Calculated properties

At the HSE06 level, a missing phosphorus atom next to a nitrogen atom occupying a phosphorus lattice site in zinc-blende indium phosphide (F-43m) (in its lowest form at each charge) (remark: an unsure charge correction) shows a pressure coefficient of the transition level's height above the valence band (+3/+1) of -110 meV/GPa and a pressure coefficient of the transition level's depth below the conduction band (+3/+1) of 198 meV/GPa. At the r2SCAN level, a bismuth atom occupying an aluminum lattice site in rhombohedral perovskite LAO (in its lowest form at each charge) (remark: rough, as the host's stress is far from linear; not checked against measurements) shows a pressure coefficient of the transition level's height above the valence band (+2/0) of 35 meV/GPa and a pressure coefficient of the transition level's depth below the conduction band (+2/0) of -41 meV/GPa. According to HSE06, Ga on Sb's site next to Ga on Sb's site in zinc-blende GaSb (F-43m) (in its lowest form at each charge) (remark: the pair may not be bound; an unsure charge correction; not checked against measurements) has a pressure coefficient of the transition level's height above the valence band (-2/-3) of -10 meV/GPa and a pressure coefficient of the transition level's depth below the conduction band (-2/-3) of 163 meV/GPa.